First-principles data

1. bare monoclinic HfO2(-111), surface Hf atom (bonded to 6 O, and to Co of the adsorbate; 1.1 Å below the adsorbate-free surface's top heavy atom) beside intact adsorbed CoCp(CO)2, coverage 0.76 per nm²: PBEsol ΔSCF on r2SCAN+rVV10 geometries (remark: its lab check passed, but had no case like this; less sure, as electrons probably drifted into a level that the hole pulls down; less sure for a transition metal in a compound) core-level Hf 4f7/2 binding-energy shift (relative to the substrate's own line) 0.01 eV